Calculations on Mo7TeF48 (space group Immm) with HSE06+D3 yield a net magnetic moment μ of 0.00 μB per atom. With r2SCAN, we obtain for NiAgIn4 (space group P4/nbm) a net magnetic moment μ of 0.00 μB per atom. With r2SCAN, we obtain for TiGeSb (space group P4/nmm) a net magnetic moment μ of 0.00 μB per atom. Calculations on HfZrSeS5 (space group Pm) with optB86b-vdW yield a net magnetic moment μ of 0.00 μB per atom. Calculations on Ta5N6 (space group P63/mcm) with PBEsol yield a net magnetic moment μ of 0.00 μB per atom. Calculations on HfTeSe4 (space group P2/m) with optB86b-vdW yield a net magnetic moment μ of 0.00 μB per atom. Calculations on Hf4AlC2 (space group Cmcm) with PBEsol yield a net magnetic moment μ of 0.00 μB per atom. With r²SCAN+rVV10, we obtain for Ca15Bi32SnO64 (space group C2/m) a net magnetic moment μ of 0.00 μB per atom. With r²SCAN+rVV10, we obtain for TlNbF6 (space group R-3) a net magnetic moment μ of 0.00 μB per atom. Calculations on strontium plumbate (space group Imma) with r²SCAN+rVV10 yield a net magnetic moment μ of 0.00 μB per atom. Calculations on Rh5Ga2Al (space group Pbam) with r2SCAN yield a net magnetic moment μ of 0.00 μB per atom. With r2SCAN, we obtain for CaPt5 (space group P6/mmm) a net magnetic moment μ of 0.00 μB per atom. Calculations on BiTaO4 (space group P-1) with HSE06 yield a net magnetic moment μ of 0.00 μB per atom. Calculations on Co7Al (space group Fm-3m) with r2SCAN yield a net magnetic moment μ of 1.46 μB per atom. Calculations on FeB-type hafnium monosilicide with r2SCAN yield a net magnetic moment μ of 0.00 μB per atom. Calculations on Ti3AuN (space group Pm-3m) with PBEsol (remark: the magnetic order is undecided) yield a net magnetic moment μ of 0.10 μB per atom. With r2SCAN, we obtain for CaMn2P2 (space group I4/mmm) a net magnetic moment μ of 0.00 μB per atom. With r²SCAN+U, we obtain for PbMn2F6 (space group Pnma) a net magnetic moment μ of 0.00 μB per atom. With r2SCAN, we obtain for Ta3P (space group P42/n) a net magnetic moment μ of 0.00 μB per atom. Calculations on HgCd3Te4 (space group I-42m) with r2SCAN yield a net magnetic moment μ of 0.00 μB per atom. With r²SCAN+rVV10, we obtain for tetraindium tritelluride (space group Pnnm) a net magnetic moment μ of 0.00 μB per atom. Calculations on Li2SrMg10 (space group Fmmm) with r2SCAN yield a net magnetic moment μ of 0.00 μB per atom. Calculations on GeV4Se8 (space group I-4m2) with r²SCANh (remark: the magnetic order is undecided) yield a net magnetic moment μ of 0.00 μB per atom. Calculations on LiPd6Zn2 (space group P42/mnm) with r2SCAN yield a net magnetic moment μ of 0.00 μB per atom. Calculations on Li6Ba2Mg (space group C2/m) with r²SCAN+rVV10 yield a net magnetic moment μ of 0.00 μB per atom. Calculations on Ta4TeSe (space group P4mm) with r²SCAN+D4 yield a net magnetic moment μ of 0.00 μB per atom. Calculations on Sc3Bi2P (space group P-3m1) with r2SCAN yield a net magnetic moment μ of 0.00 μB per atom. With PBEsol, we obtain for CaCd4Te5 (space group P3m1) a net magnetic moment μ of 0.00 μB per atom. Calculations on KLaMo2O8 (space group C2/c) with HSE06 yield a net magnetic moment μ of 0.00 μB per atom. Calculations on V2P4S13 (space group P-1) with r²SCAN+rVV10 yield a net magnetic moment μ of 0.00 μB per atom. Calculations on Y(SH)2Cl (space group P21/m) with r²SCAN+rVV10 yield a net magnetic moment μ of 0.00 μB per atom. Calculations on Ni6InSi (space group P4/mmm) with LDA yield a net magnetic moment μ of 0.00 μB per atom.